Q: What does B2GP-PLYP-D3(BJ)//ωB97X-D3(BJ) give for the gas-phase dissociation InMe(NMe2) → InMe + NMe2 (remark: not checked against measurements)?
A: The energy required to break the bond at T = 0 K is 1.06 eV.

Task: estimate the B2GP-PLYP-D3(BJ)//ωB97X-D3(BJ) result for the gas-phase dissociation TeOCl2 → TeOCl + Cl (remark: not checked against measurements).
Answer: energy required to break the bond at T = 0 K 2.62 eV

Task: estimate the CCSD(T)//ωB97X-D3(BJ) result for SnH2I2 → SnHI2 + H (gas phase) (remark: not checked against measurements).
Answer: energy required to break the bond at T = 0 K 2.93 eV

Task: estimate the r²SCAN-D4//ωB97X-D3(BJ) result for the gas-phase dissociation ZnMeI → ZnMe + I (remark: not checked against measurements).
Answer: energy required to break the bond at T = 0 K 3.46 eV

Q: What does B2GP-PLYP-D3(BJ)//ωB97X-D3(BJ) give for the gas-phase dissociation BCl3(NHMe2) → BCl2(NHMe2) + Cl (remark: not checked against measurements)?
A: The energy required to break the bond at T = 0 K is 4.91 eV.

Task: estimate the CCSD(T)//ωB97X-D3(BJ) result for the gas-phase dissociation GaH3(NH3) → GaH2(NH3) + H (remark: not checked against measurements).
Answer: energy required to break the bond at T = 0 K 3.57 eV

Q: What does r²SCAN-D4//ωB97X-D3(BJ) give for the gas-phase dissociation Al(OEt)2 → Al(OEt) + OEt (remark: not checked against measurements; a structure keeps a stray imaginary mode)?
A: The energy required to break the bond at T = 0 K is 2.77 eV.

Q: What does B2GP-PLYP-D3(BJ)//ωB97X-D3(BJ) give for CH3I → CH3 + I (gas phase) (remark: not checked against measurements)?
A: The energy required to break the bond at T = 0 K is 2.28 eV.

Task: estimate the B2GP-PLYP-D3(BJ)//ωB97X-D3(BJ) result for the gas-phase dissociation CH2OH → CH2 + OH (parent molecule: hydroxymethyl radical) (remark: not checked against measurements).
Answer: energy required to break the bond at T = 0 K 4.48 eV

Q: What does B2GP-PLYP-D3(BJ)//ωB97X-D3(BJ) give for the gas-phase dissociation ZrCpH3 → ZrH3 + Cp (remark: not checked against measurements)?
A: The energy required to break the bond at T = 0 K is 4.86 eV.

Q: What does CCSD(T)//ωB97X-D3(BJ) give for NbCl4 → NbCl3 + Cl (gas phase) (remark: not checked against measurements)?
A: The energy required to break the bond at T = 0 K is 4.09 eV.

Task: estimate the r²SCAN-D4//ωB97X-D3(BJ) result for Zn(OSiH3) → Zn + SiH3O (gas phase) (remark: not checked against measurements).
Answer: energy required to break the bond at T = 0 K 2.11 eV